DFT results

Formula	Symmetry	Case	Method	Result
Ta4Mo	C2/m, #12	-	SOGGA	electronic density of states near the Fermi level (within about 0.2 eV) 1.017 states/eV per atom
KRbIn2As2O	Cm, #8	+0.75% shear strain between [010] and [100]	r2SCAN meta-GGA	lowest zone-centre optic mode frequency (negative when imaginary) 66.41 1/cm